Simulation summary

r2SCAN+U+rVV10 predicts that Co(H2PO2)Cl·H2O [Pbca] has a mean spins with what they induce (Co) of 3 μB.
r2SCAN meta-GGA predicts that 27H-SiC has an electron density of states mass of 0.95 m_e, an effective density of conduction states at 300 K of 2.3e+19 per cm³, a distance to the next conduction band of 0.04 eV, a hole mass of 1.7 m_e, a hole density of states mass of 2.0 m_e and an effective density of valence states at 300 K of 7.2e+19 per cm³. In the lab, SiC (α, hexagonal, P63mc) shows a hole mass of 1 m_e.
r2SCAN meta-GGA gives La5PtAg4 [P4/mmm] a wavelength (dip in reflectance) of 610 nm and a reflectance (dip in reflectance) of 46 %.
r2SCAN meta-GGA predicts that TmCuB5O10 [Ibam] has an electron mass (along b) of 26 m_e and an electron mass (along c) of 39 m_e.
r2SCAN+rVV10 gives CsAuBrCl2 [I4/mmm] a field gradient Vzz (Cs) of 1.50 ×10²¹ V/m², a field gradient's asymmetry (Cs) of 0.00, a quadrupole coupling size (Cs) of 0.124 MHz, a highest NQR line (Cs) of 0.027 MHz, a field gradient Vzz (Br) of 39.3 ×10²¹ V/m² and a field gradient's asymmetry (Br) of 0.00.
r2SCAN meta-GGA predicts that Ag3Au4Sn [I4/mmm] has a mean interband ε2 from 800 to 2500 nm of 39.
r2SCAN+rVV10 predicts that La3Ge3Br2 [C2/m] has a reflectance (450 nm) of 39 %, a reflectance (550 nm) of 37 %, a reflectance (633 nm) of 35 % and a reflectance (650 nm) of 35 %.
r2SCAN meta-GGA predicts that CuNi2SeS2 [Cmc21] has a volume of 17.6 Å³ per atom.
r2SCAN meta-GGA predicts that BaNiPu2S4 [Cmcm] has a net moment of 0.00 μB per atom.
r2SCAN meta-GGA predicts that SrAlSi2 [Pnma] has a states at the Fermi level of 0.21 per eV per atom.
r2SCAN meta-GGA predicts that Ca2Pd6InB [C2/m] has a quadrupole coupling size (In) of 464 MHz, a highest NQR line (In) of 77.3 MHz, a field gradient Vzz (B) of -0.18 ×10²¹ V/m², a field gradient's asymmetry (B) of 0.17, a quadrupole coupling size (B) of 0.175 MHz and a highest NQR line (B) of 0.088 MHz.
r2SCAN+rVV10 gives C9H13NO2S [P21] a quadrupole coupling size (S) of 5.98 MHz and a highest NQR line (S) of 3.11 MHz.
r2SCAN meta-GGA predicts that MoFeIr2 [I4/mmm] has a nearest neighbours (Fe–Ir) of 2.69 Å and a nearest neighbours (Mo–Ir) of 2.69 Å.
r2SCAN meta-GGA gives Hf2Au3 [P4/nmm] a states at the Fermi level of 0.29 per eV per atom.
r2SCAN meta-GGA gives Zr2RhIn [P4/mmm] an elastic constant (C11) of 192 GPa, an elastic constant (C12) of 89.2 GPa, an elastic constant (C13) of 89.8 GPa, an elastic constant (C33) of 168 GPa, an elastic constant (C44) of 55.1 GPa and an elastic constant (C66) of 42.2 GPa.
r2SCAN meta-GGA gives SrPtZn2 [Cmcm] a resistivity times mean free path along worst axis of 32.0 ×10⁻¹⁶ Ω m².